Calculated properties

* ordered BeSe0.375S0.625 (space group No. 156), anion: S: HSE06 reaction energy for hydrolysis to H2S -1.18 eV per H₂O
* Zn3SeS2 (space group No. 119), anion: S: r²SCAN reaction energy for hydrolysis to H2S 0.39 eV per H₂O
* Ta7Se2S (space group No. 8), anion: S: r2SCAN+rVV10 reaction energy for hydrolysis to H2S -1.18 eV per H₂O